[PET-OMat-S (machine-learned potential)] Ge5SeS5 [P1]: volume per atom = 21.3 Å3/atom
[r2SCAN meta-GGA] AuCuAl2Te4 [C2]: volume per atom = 28.6 Å3/atom